DFT results

| compound | symmetry | functional | remark | ΔHf [eV/atom] |
|---|---|---|---|---|
| Al3ScHf | C2, no. 5 | vdW-DF3-opt2 | doubtful: it includes the strain energy of another functional's geometry | -0.40 |